We ran r2SCAN+rVV10 on Ba₃Sb₄O(001) surface (#14) (terminated by Ba over Ba and Sb, from the bulk band edges) and found that its electron affinity is 2.1 eV. When a chemically disordered alloy of Lu₁.₅In₀.₅Si₂O₇ (#12) is calculated with HSE06, the calculated band gap is 5.7 eV. When a Li atom occupying a Zn lattice site in MgZnSe₂ (#33) (in the growth that favours it most) is calculated with r2SCAN+rVV10 with HSE06 band edges (remark: further charges may be stable), the formation energy with Fermi level at valence band top (charge +1) is 1.39 eV, the formation energy with Fermi level at valence band top (charge 0) is 1.05 eV and the formation energy with Fermi level at valence band top (charge -1) is 1.60 eV. When antisite Mg on the Zn sublattice in Mg₆CdZnO₈ (#123) (in the growth that favours it most) is calculated with r2SCAN with HSE06 band edges (remark: Its formation energy is below zero at every Fermi level, so either the crystal takes up this defect in bulk, or a competing phase that would limit it isn't listed), the formation energy with Fermi level at valence band top (charge 0) is -0.29 eV.